Calculated properties

transition-state theory on rev-vdW-DF2//r2SCAN+rVV10 (no better than guessing on published processes) gives the initial uptake of MoCl5 after the inhibitor 1-hexyne (100 Pa; a full layer wherever it stays) on clean TiN(100) vs. a-SiO2 with 4.1 OH/nm² (partial pressure of the precursor: 10 Pa) (remark: this method missed its lab check on sticking probabilities; first steps on ideal surfaces, not a film's selectivity; one patch of a glass that a learned potential made; the slab has a lower form; this approach missed its lab check on selectivity; uptake on SiO2 may be too low; uptake on TiN(100) is rough) a log10 of the uptake rate ratio, TiN(100) versus SiO2, 250 °C of -6.9, a log10 of the uptake rate ratio, TiN(100) versus SiO2, 400 °C of 2.5 and a log10 of the uptake rate ratio, TiN(100) versus SiO2, 550 °C of 2.8.